First-principles data

RuCp2 adsorbed on α-cristobalite SiO2(101) with 4.9 Si-CH3 per nm², not dissociated, surface concentration 0.61E14 cm-2 by HSE06-D3//r²SCAN+rVV10 (remark: not checked against measurements) => adsorption energy (negative if bound) -0.59 eV